DFT results

| crystal | system | theory | remark | d<sub>TS</sub>(Ru-C), breaking bond [Å] | ν‡ (magnitude of the imaginary frequency, fixed slab) [cm-1] | q<sub>ads</sub>(TS), net Bader charge [e] | E<sub>ZPE</sub>(TS) − E<sub>ZPE</sub>(IS) [eV] |
|---|---|---|---|---|---|---|---|
| reaction Ru(Me-amd)2(CO)2* → Ru(Me-amd)2(CO)* + CO* on Ru(0001) precovered with 10.1 H per nm² | 1.59 nm² cell, Me-amd: N,N'-dimethylacetamidinate | rev-vdW-DF2 | the search may have missed a lower arrangement of the layer | 2.71 | 193 | -0.92 | -0.04 |